With a hydrogen-like model (on r2SCAN's band mass), we obtain for the point defect Gaᵢ in calcium-ferrite-type CaGa₂O₄ (remark: a hydrogen-like estimate) an EC − ED (HSE06) of 0.02 eV.

With HSEsol, we obtain for Ag₁₆Al₈Ga₈Se₃₁Te in P1, triclinic a heat of formation of -0.65 eV atom⁻¹.

Calculations on Ir2NbAl in P4/mmm with DFT-r2SCAN yield a heat of formation of -0.88 eV atom⁻¹.

Calculations on the (121) surface of YMoO3 in Pnma with r2SCAN+U (remark: with the H2O split) yield an E_ads(H₂O) on a metal or metalloid ion of -2.30 eV and an adsorption energy difference (H₂O minus NH₃) at a metal or metalloid cation site of -0.65 eV.

With r2SCAN+rVV10, we obtain for LiMoS2 in P-1 a volumetric mass density of 4.55 g/cm3, a formation energy ΔEcp relative to the most competing phases of 3 meV atom⁻¹ and a cohesive energy of 4.60 eV atom⁻¹.

With DFT-r2SCAN, we obtain for Al₁₆Pt₇Ti₆ in Fm3̄m, cubic a volumetric mass density of 7.70 g/cm3, a formation energy ΔEcp relative to the most competing phases of -5 meV atom⁻¹, a cohesive energy of 5.20 eV atom⁻¹ and a density of states at the Fermi level of 0.32 per eV per atom.

Calculations on InLaSr in P6₃/mmc, hexagonal with DFT-r2SCAN yield a heat of formation of -0.50 eV atom⁻¹.

With r2SCANh, we obtain for Ba₄CdO₁₆Sn₁₁ in Pm, monoclinic a calculated band-gap energy of 1.59 eV.

With r2SCAN, from the Fermi surface, we obtain for TiRh2Cu in P4/mmm an average plasma frequency of 4.01 eV.

With DFT-r2SCAN, we obtain for Hf3Nb3Sn2 in R32 a heat of formation of -0.21 eV atom⁻¹.

With G0W0 from r2SCAN (with r2SCAN's spin-orbit coupling added), we obtain for LaNaO₃Pd in C2/m, monoclinic a calculated minimum direct band gap (G0W0+SOC) of 2.52 eV and a lowest direct bandgap relative to the fundamental bandgap (one-shot GW with spin-orbit interaction) of 0.33 eV.

With r2SCAN+rVV10, we obtain for the (210) surface of PdSnSe in P213 a surface energy γ of 0.95 J/m^2.

Calculations on Hg₁₂Mg₃RuS₁₆ in Fmm2, orthorhombic with r2SCAN+rVV10 yield a largest atomic magnetic moment of 1.26 Bohr magnetons and a magnetisation μ0M of 0.00 T.

Calculations on As₂₄Co₂₃Rh₂₄W in Pm, monoclinic with DFT-r2SCAN yield a modulus of rigidity of 59 GPa and a Young's modulus of elasticity of 162 GPa.

Calculations on Ni₂Ta in Fd3̄m, cubic (treated as non-magnetic) with DFT-r2SCAN yield a heat of formation of -0.22 eV atom⁻¹.

With DFT-HSE06, we obtain for NbV3O8 in Cm a calculated band-gap energy of 2.37 eV.